First-principles data

The N-F pair (NO–FO) in rutile SnO₂ (P4₂/mnm, tetragonal) (C2v-symmetric defect, net charge 0) was studied in RPBE at r²SCAN's lattice, where its ⟨d(N–Sn)⟩ over 3 Sn neighbors of the defect N equals 2.005 Å and its shortest F–Sn bond length at the defect equals 2.123 Å.